crystal & space group & system & functional & mean phonon Γ/ω at 300 K (r2SCAN+U BTE, atomic mass of one species altered) [%] & relative coherence contribution to the lattice thermal conductivity at 300 K (BTE, r2SCAN+U, mass of one element modified) [%] & relative contribution of four-phonon processes to the scattering of heat-carrying modes at 300 K, from the r²SCAN+U Boltzmann transport equation with the atomic mass of one element modified [%] & κ-weighted median phonon MFP at 300 K with mass substitution on one element (Boltzmann transport, r2SCAN with Hubbard U) [nm] \\
\hline
VO & Pmmn & temperature: 300, mass of: O, mass: 51.0 & Boltzmann equation in r²SCAN+U, with O's mass set to 51 & 0.40 & 0.00 & 15.0 & 38.8 \\
WO2 & Fm-3m & temperature: 300, mass of: O, mass: 4.0 & Boltzmann equation in r²SCAN+U, with O's mass set to 4 & 0.48 & 0.37 & 2.3 & 142.4 \\
CuPtO₂ & Pmna & temperature: 300, mass of: Pt, mass: 106.4 & Boltzmann equation in r²SCAN+U, with Pt's mass set to 106.4 & 0.58 & 0.26 & 13.6 & 161.4 \\
CdNiPtO₄ & P4₁22 & temperature: 300, grain: 50, mass of: Cd, mass: 200.6 & Boltzmann equation in r²SCAN+U, with Cd's mass set to 200.6 & 1.01 & 2.52 & 3.8 & 151.5 \\
WMo₂O₆ & P4₂/mnm & temperature: 300, mass of: W, mass: 96.0 & Boltzmann equation in r²SCAN+U, with W's mass set to 96 & 0.90 & 1.52 & 2.9 & 96.3 \\